Computed values

monoclinic hafnium dioxide, Cᵢ center, net spin 1 μB at charge -3 and 0 μB at charge -4, in a metastable form at charge -4
functional: r2SCAN
remark: one charge is never the lowest (negative U); the same atoms are lower as another defect; such barriers missed their lab check, and real ones can be far lower
classical electron capture barrier at charge -3 from the configuration coordinate diagram: 0.04 eV
non-radiative electron-capture barrier by Marcus theory, starting from charge state -3: 0.04 eV